ZnGaSnSb3 (Cm) by r2SCAN+rVV10 -> volume 30 Å³ per atom
CaGa₂As₂ (R-3m, #166) by G0W0 with spin-orbit coupling -> computed band gap 0.5 eV
NbRh(112) surface (P4/mmm, #123) by DFT (r2SCAN) -> surface energy 2.5 J/m²
BiMoO₄ (Pnna, #52) by DFT (r2SCAN) -> energy of formation -1.8 eV per atom